gaseous WCl5(OtBu), name: (tert-butoxo)pentachlorotungsten
functional: ωB97X-D3(BJ)
maximum bond angle θ(Cl-W-O): 176 deg